DFT results

ordered W0.75Mo0.25Ru3 (Pmm2), V(W)^× (site 3 of 3), periodic cell with 32 atoms by r²SCAN+SOC → D(E) averaged from about 0.4 eV below to about 0.4 eV above EF 0.960 states/eV per atom